Simulation summary

crystal; case; method; remark; result
monoclinic (P21/c) ZrO2 with Al on 12.5% of the cation sites and W on 6.25% of the cation sites; stress-free, one quasi-random Zr26Al4W2O64 cell; DFT (r2SCAN); -; "mean static permittivity (at fixed strain) 22.7; lowest principal static permittivity (at fixed strain) 16.6; middle principal static permittivity (at fixed strain) 21.6; highest principal static permittivity (at fixed strain) 30.0"
Hf0.5Zr0.5O2 in the monoclinic P21/c phase, Al substituting on 12.5% of cation sites and F on 6.25% of anion sites; stress-free, Hf14Zr14Al4O60F4 SQS supercell, one configuration; hybrid DFT (HSE06); -; "mean static permittivity (at fixed strain) 17.7; lowest principal static permittivity (at fixed strain) 15.0; middle principal static permittivity (at fixed strain) 18.2; highest principal static permittivity (at fixed strain) 19.7"
tetragonal (P42/nmc) Hf0.5Zr0.5O2 with Al on 9.38% of the cation sites and P on 9.38% of the cation sites; stress-free, one quasi-random Hf13Zr13Al3P3O64 cell; DFT (LDA); "the same calculation in r2SCAN+rVV10 missed its lab check; the tetragonal cell is distorted, and is tetragonal only on average"; "mean static permittivity (at fixed strain) 24.7; lowest principal static permittivity (at fixed strain) 19.2; middle principal static permittivity (at fixed strain) 25.4; highest principal static permittivity (at fixed strain) 29.6"
monoclinic (P21/c) Hf0.5Zr0.5O2 with Ce on 6.25% of the cation sites; clamped to the polar phase's (111) plane at +2% biaxial strain, in its own lowest orientation, one quasi-random Hf15Zr15Ce2O64 cell; DFT (r2SCAN); not checked against measurements; "mean static permittivity (at fixed strain) 21.3; static permittivity normal to the film (at fixed strain, with its long axis at about 55° to the film's normal, its twofold axis at about 55° to the film's normal and the normal within its obtuse angle) 22.1; mean optical permittivity 4.98; lowest principal static permittivity (at fixed strain) 18.0; middle principal static permittivity (at fixed strain) 22.4; highest principal static permittivity (at fixed strain) 23.4"
perovskite modification of CaTiO3; (001) film at +2% biaxial strain, space group Pmn21, pseudocubic axes a ≤ b, single domain at 0 K and fixed strain; DFT-PBEsol; "the same calculation in r2SCAN+rVV10 missed its lab check; the cell is polar, so this may be a frozen ferroelectric's response; r2SCAN+rVV10 overestimates undoped CaTiO3's permittivity"; "mean static permittivity 68.3; static permittivity normal to the film 82.4; static permittivity along a 61.2; static permittivity along b 61.2; static permittivity along c 82.4"
polar Pca2₁ ZrO2 containing Er on 6.25% of cation sites together with compensating O-site vacancies on 1.56% of O sites; (111) film, ε_xx = ε_yy = 0%, single SQS cell (Zr30Er2O63); r2SCAN+rVV10; not checked against measurements; "mean static permittivity (at fixed strain) 25.2; static permittivity normal to the film (at fixed strain) 24.9; mean optical permittivity 4.98; static permittivity along the long axis a (at fixed strain) 21.1; static permittivity along b (at fixed strain) 26.4; static permittivity along the polar axis c (at fixed strain) 28.2"
polar Pca2₁ ZrO2 containing Y on 6.25% of cation sites together with compensating O-site vacancies on 1.56% of O sites; (001) film, ε_xx = ε_yy = -3%, single SQS cell (Zr30Y2O63); r2SCAN+rVV10; not checked against measurements; "mean static permittivity (at fixed strain) 23.6; static permittivity normal to the film (at fixed strain) 28.4; mean optical permittivity 4.99; static permittivity along the long axis a (at fixed strain) 19.4; static permittivity along b (at fixed strain) 23.2; static permittivity along the polar axis c (at fixed strain) 28.4"
polar Pca2₁ HfO2 containing Cd on 3.12% of cation sites together with compensating O-site vacancies on 1.56% of O sites; stress-free, Hf31CdO63 SQS supercell, one configuration; DFT (LDA); -; "mean static permittivity (at fixed strain) 21.0; static permittivity along the long axis a (at fixed strain) 19.0; static permittivity along b (at fixed strain) 22.7; static permittivity along the polar axis c (at fixed strain) 21.2"
Si-doped rutile TiO2 (1 Si replacing Ti in 8 formula units); P-1 film in (101) orientation, in-plane lattice locked to RuO2, ideal rutile coordinate system, one domain, fixed cell at 0 K; r2SCAN+rVV10 with PBEsol's Born charges and ε∞; "this method missed its lab check; undoped rutile TiO2 comes out much too soft"; "mean static permittivity 95.5; static permittivity normal to the film 108; static permittivity along a 91.2; static permittivity along b 78.4; static permittivity along c 117"
polar orthorhombic (Pca21) HfO2 with Mg on 3.12% of the cation sites and compensating vacancies on 1.56% of the O sites; (111) film at -1% biaxial strain, one quasi-random Hf31MgO63 cell; r2SCAN+rVV10; not checked against measurements; "mean static permittivity (at fixed strain) 20.2; static permittivity normal to the film (at fixed strain) 21.1; mean optical permittivity 4.67; static permittivity along the long axis a (at fixed strain) 18.0; static permittivity along b (at fixed strain) 21.4; static permittivity along the polar axis c (at fixed strain) 21.1"
Ti-substituted Pca2₁ HfO2, 6.25% of cation sites; (111) film, ε_xx = ε_yy = +2%, single SQS cell (Hf30Ti2O64); r2SCAN+rVV10; not checked against measurements; "mean static permittivity (at fixed strain) 25.7; static permittivity normal to the film (at fixed strain) 23.8; mean optical permittivity 4.83; static permittivity along the long axis a (at fixed strain) 21.4; static permittivity along b (at fixed strain) 27.9; static permittivity along the polar axis c (at fixed strain) 27.8"
Sr-doped monoclinic Hf0.75Zr0.25O2 (P21/c) with Sr on 6.25% of cation sites and charge-compensating vacancies on 3.12% of O sites; stress-free, Hf23Zr7Sr2O62 SQS supercell, one configuration; DFT (LDA); -; "mean static permittivity (at fixed strain) 17.9; lowest principal static permittivity (at fixed strain) 14.9; middle principal static permittivity (at fixed strain) 18.9; highest principal static permittivity (at fixed strain) 19.9"